Calculated properties

Compound	Case	Theory	Remark	Result
Pca2₁ Hf0.5Zr0.5O2 with 6.25% Nb on cation sites and 3.12% N on anion sites	fully relaxed, single Hf15Zr15Nb2O62N2 SQS	r2SCAN+rVV10	-	average Z*_Born(Nb) 6.05 e; average Z*_Born(Hf) 5.26 e; average Z*_Born(Zr) 5.38 e; average Z*_Born(O) -2.67 e; average Z*_Born(N) -3.23 e
niobium and nitrogen co-doped monoclinic ZrO2 (P21/c) with cation-site and anion-site dopant fractions of 12.5% and 6.25% respectively	fully relaxed, single Zr28Nb4O60N4 SQS	r2SCAN+rVV10	-	average Z*_Born(Nb) 6.12 e; average Z*_Born(Zr) 5.37 e; average Z*_Born(O) -2.70 e; average Z*_Born(N) -3.23 e
Ba/Nb co-doped tetragonal ZrO2 (P42/nmc) with 3.12% Ba and 6.25% Nb on the cation sites	fully relaxed, single Zr29Nb2BaO64 SQS	r2SCAN+rVV10	the tetragonal cell is distorted, and is tetragonal only on average; the cell is held, and may deform if free	average Z*_Born(Nb) 6.16 e; average Z*_Born(Zr) 5.46 e; average Z*_Born(Ba) 2.86 e; average Z*_Born(O) -2.71 e